| crystal | system | theory | remark | binding energy (positive if bound) relative to 2 separate atoms of interstitial F 6.0 Å into the Al0.25Ga0.75N (Fermi level at the VBM of Al0.25Ga0.75N) [eV] | binding energy (positive if bound) relative to 2 separate atoms of interstitial F 6.0 Å into the Al0.25Ga0.75N (Fermi level at mid-gap of Al0.25Ga0.75N) [eV] | binding energy (positive if bound) relative to 2 separate atoms of interstitial F 6.0 Å into the Al0.25Ga0.75N (Fermi level at the CBM of Al0.25Ga0.75N) [eV] |
|---|---|---|---|---|---|---|
| (V_N + 2F) defect near the interface of Si3N4 on the polar surfaces of Al0.25Ga0.75N | in Al0.25Ga0.75N, 1.4 Å from the metal-polar Al0.25Ga0.75N(0001)/Si3N4 interface (no. 1) | HSE06 | one site in one model; not checked against measurements | 8.78 | 6.36 | 3.12 |